r²SCAN predicts that Ru2HfAl [P4/mmm] has a K_0 of 213 GPa.

r²SCAN gives Lu1 O9 Ta3 [P21/m, monoclinic] a K_0 of 154 GPa.

r²SCAN gives C2 Ga2 Nb1 Zr3 [P3m1, trigonal] a K_0 of 146 GPa.

r²SCAN predicts that Al3 Hf3 Ti2 [P63/mcm, hexagonal] has a K_0 of 120 GPa.